| compound | space group | method | result |
|---|---|---|---|
| Yb2IrGe2 | C2/m | r2SCAN | average atomic basin volume of ytterbium from Bader analysis 16.3 Å³; average atomic basin volume of iridium from Bader analysis 25.0 Å³; average atomic basin volume of germanium from Bader analysis 22.7 Å³ |
| KNaHfBr$_{6}$ | P$\bar{3}$1c | r2SCAN+rVV10 | average atomic basin volume of potassium from Bader analysis 22.0 Å³; average atomic basin volume of sodium from Bader analysis 9.4 Å³; average atomic basin volume of hafnium from Bader analysis 12.5 Å³; average atomic basin volume of bromine from Bader analysis 41.9 Å³ |
| C$_{14}$H$_{14}$Cl$_{2}$CuN$_{2}$O$_{2}$ | P$\bar{1}$ | r2SCAN+rVV10 | average atomic basin volume of nitrogen from Bader analysis 11.6 Å³; average atomic basin volume of hydrogen from Bader analysis 5.9 Å³; average atomic basin volume of copper from Bader analysis 10.0 Å³; average atomic basin volume of carbon from Bader analysis 10.0 Å³; average atomic basin volume of oxygen from Bader analysis 16.3 Å³; average atomic basin volume of chlorine from Bader analysis 32.0 Å³ |
| SrPdAu2 | R-3m | r2SCAN | average atomic basin volume of strontium from Bader analysis 18.4 Å³; average atomic basin volume of palladium from Bader analysis 19.9 Å³; average atomic basin volume of gold from Bader analysis 22.9 Å³ |
| C12H10CuN2O6 | Cc | r2SCAN+rVV10 | average atomic basin volume of nitrogen from Bader analysis 12.2 Å³; average atomic basin volume of hydrogen from Bader analysis 4.6 Å³; average atomic basin volume of copper from Bader analysis 10.5 Å³; average atomic basin volume of carbon from Bader analysis 8.7 Å³; average atomic basin volume of oxygen from Bader analysis 16.2 Å³ |
| In$_{2}$BiSe | I4$_{1}$/amd | r2SCAN+rVV10 | average atomic basin volume of indium from Bader analysis 22.7 Å³; average atomic basin volume of bismuth from Bader analysis 34.1 Å³; average atomic basin volume of selenium from Bader analysis 30.0 Å³ |
| MnFe$_{2}$Ru | F$\bar{4}$3m | r2SCAN | average atomic basin volume of manganese from Bader analysis 10.7 Å³; average atomic basin volume of iron from Bader analysis 11.6 Å³; average atomic basin volume of ruthenium from Bader analysis 17.5 Å³ |
| C$_{16}$H$_{17}$N$_{3}$O$_{3}$ | P$\bar{1}$ | r2SCAN+rVV10 | average atomic basin volume of carbon from Bader analysis 10.7 Å³; average atomic basin volume of hydrogen from Bader analysis 6.6 Å³; average atomic basin volume of oxygen from Bader analysis 15.9 Å³; average atomic basin volume of nitrogen from Bader analysis 9.6 Å³ |